reaction Mo(C6H6)2* → Mo(cyclo[CCHCHCHCHCH])(C6H6)* + H* on Mo(110) precovered with 11.4 H per nm², surface cell area 1.75 nm² | rev-vdW-DF2 (remark: the barrier may be too high, as the path starts above the reactants' lowest state) | TS C···H distance (bond cleavage): 1.46 Å | rigid-slab imaginary frequency at the first-order saddle point, given as a positive number: 1031 cm⁻¹ | net Bader charge on the adsorbate in the activated complex: -0.43 e | ZPE difference between transition state and initial state: -0.09 eV
decomposition step of surface-bound cyclic CH2CH2CH2CH2CH2CH2 to cyclic CH2CH2CH2CH2CH2CH plus adsorbed H on Ir(211) | rev-vdW-DF2 | TS C···H distance (bond cleavage): 1.50 Å | rigid-slab imaginary frequency at the first-order saddle point, given as a positive number: 769 cm⁻¹ | net Bader charge on the adsorbate in the activated complex: 0.08 e | ZPE difference between transition state and initial state: -0.10 eV
dissociation of adsorbed CHCCHC into adsorbed CCHCC and H on Ru(10-15) | rev-vdW-DF2 | TS C···H distance (bond cleavage): 1.56 Å | rigid-slab imaginary frequency at the first-order saddle point, given as a positive number: 822 cm⁻¹ | net Bader charge on the adsorbate in the activated complex: -1.18 e | ZPE difference between transition state and initial state: -0.15 eV
reaction cyclo[CH2CH2CH2CH2CH2CH2]* → cyclo[CH2CH2CH2CH2CH2CH]* + H* on Si-terminated hexagonal MoSi2(10-11) | rev-vdW-DF2 | TS C···H distance (bond cleavage): 1.62 Å | rigid-slab imaginary frequency at the first-order saddle point, given as a positive number: 1092 cm⁻¹ | net Bader charge on the adsorbate in the activated complex: -0.45 e | ZPE difference between transition state and initial state: -0.20 eV
reaction CHCHCHC(CH)CHC* + O* → CCHCHC(CH)CHC* + OH* on the Rh(111) surface | rev-vdW-DF2 | TS C···H distance (bond cleavage): 1.44 Å | H···O distance in the TS geometry (bond making): 1.28 Å | rigid-slab imaginary frequency at the first-order saddle point, given as a positive number: 1721 cm⁻¹ | net Bader charge on the adsorbate in the activated complex: -1.39 e | ZPE difference between transition state and initial state: -0.16 eV